Simulation summary

When a (110) surface slab of Mg-Zr-Pt compound MgZr2Pt (film thickness ~12 Å) is calculated with v2-sregTM, the workfunction is 3.94 eV.
When the (10-10) surface of scandium manganese germanide (ScMnGe) in P-62m (film thickness 16.9 Å) is calculated with r2SCAN meta-GGA (remark: doubtful), the workfunction is 3.23 eV.
When a (100) film of Ta4Rh5 (about 8 Å thick ({110} on the underlying cubic axes)) is calculated with DFT-LDA, the workfunction is 4.55 eV.
We ran TM on the (010) surface of Hf3Mo2Pd in Cmmm (20.6 Å film) and found that its workfunction is 4.54 eV.